Calculated properties

## ordered Mg0.5Cd0.25Zn0.25Te0.5Se0.5 (Pmm2)
HSE06 results
directionally averaged hole effective mass (harmonic mean): 0.359 m_e
enthalpy of mixing ΔH_mix from the Pmm2 end members Mg2CdZnTe4 and Mg2CdZnSe4: 20.51 meV per atom